{"compound": "ReNiF6", "space_group": "No. 225", "method": "r2SCAN+U", "mass per unit volume [g/cc]": 4.86}
{"compound": "FeCrB3", "space_group": "No. 63", "method": "DFT-r2SCAN", "mass per unit volume [g/cc]": 5.94, "energy relative to the most stable decomposition products [meV/atom]": 9, "cohesive energy (E_coh) [eV per atom]": 5.65, "N(EF) [per eV per atom]": 0.30}
{"compound": "Cu5Sn2Te7", "space_group": "C2", "method": "DFT-PBE", "mass per unit volume [g/cc]": 5.95, "energy relative to the most stable decomposition products [meV/atom]": -13, "cohesive energy (E_coh) [eV per atom]": 3.06, "N(EF) [per eV per atom]": 0.31}
{"compound": "beta-As2Te3", "space_group": "R-3m", "method": "DFT-PBE", "mass per unit volume [g/cc]": 5.91, "energy relative to the most stable decomposition products [meV/atom]": 11, "cohesive energy (E_coh) [eV per atom]": 2.64, "observed": "As2Te3 (C2/m): cohesive energy 2.64 eV per atom (heats of formation); As2Te3 (monoclinic, C2/m): density 6.25 g/cm³"}
{"compound": "RbTl4Br5", "space_group": "R-3m", "method": "r2SCAN+rVV10", "mass per unit volume [g/cc]": 6.91, "energy relative to the most stable decomposition products [meV/atom]": 1, "cohesive energy (E_coh) [eV per atom]": 2.92}
{"compound": "CaSrRbCl5", "space_group": "No. 69", "method": "r2SCAN+rVV10", "mass per unit volume [g/cc]": 3.04, "energy relative to the most stable decomposition products [meV/atom]": 44, "cohesive energy (E_coh) [eV per atom]": 4.16}
{"compound": "Fe4BaO7", "space_group": "No. 149", "method": "DFT-r2SCAN", "mass per unit volume [g/cc]": 4.98, "cohesive energy (E_coh) [eV per atom]": 5.35}
{"compound": "Pb2Fr5F9", "space_group": "No. 155", "method": "DFT-r2SCAN", "mass per unit volume [g/cc]": 6.44, "energy relative to the most stable decomposition products [meV/atom]": 22}
{"compound": "CrTlS2", "space_group": "No. 160", "method": "DFT-r2SCAN", "mass per unit volume [g/cc]": 6.42, "energy relative to the most stable decomposition products [meV/atom]": 10, "cohesive energy (E_coh) [eV per atom]": 3.71}
{"compound": "Mn4NCl5", "space_group": "No. 157", "method": "r2SCAN+U", "mass per unit volume [g/cc]": 3.19, "energy relative to the most stable decomposition products [meV/atom]": 54}
{"compound": "Cr2BiAgO6", "space_group": "No. 146", "method": "DFT-r2SCAN", "mass per unit volume [g/cc]": 7.79, "energy relative to the most stable decomposition products [meV/atom]": 179, "cohesive energy (E_coh) [eV per atom]": 4.45, "N(EF) [per eV per atom]": 0.69}
{"compound": "VOCl", "space_group": "No. 59", "method": "DFT-PBE", "mass per unit volume [g/cc]": 3.02, "energy relative to the most stable decomposition products [meV/atom]": 29, "cohesive energy (E_coh) [eV per atom]": 5.12, "N(EF) [per eV per atom]": 0.80, "observed": "density 3.45 g/cm³ (TiOCl type, single crystal, calculated from lattice constants, X-ray)"}
{"compound": "KCuC2N2", "space_group": "No. 166", "method": "DFT-r2SCAN", "mass per unit volume [g/cc]": 2.31, "energy relative to the most stable decomposition products [meV/atom]": 198, "cohesive energy (E_coh) [eV per atom]": 4.98, "observed": "KCuC2N2 (P21/c): density 2.38 g/cm³"}
{"compound": "Cr2VO6", "space_group": "P42/mnm", "method": "DFT-r2SCAN", "mass per unit volume [g/cc]": 4.84, "energy relative to the most stable decomposition products [meV/atom]": 34, "cohesive energy (E_coh) [eV per atom]": 5.55, "N(EF) [per eV per atom]": 0.16}
{"compound": "FeMnY2O6", "space_group": "No. 14", "method": "DFT-r2SCAN", "mass per unit volume [g/cc]": 5.69, "energy relative to the most stable decomposition products [meV/atom]": 6, "cohesive energy (E_coh) [eV per atom]": 6.23}
{"compound": "Co2EuAs2", "space_group": "No. 139", "method": "DFT-r2SCAN", "mass per unit volume [g/cc]": 8.29, "cohesive energy (E_coh) [eV per atom]": 4.13, "N(EF) [per eV per atom]": 0.52}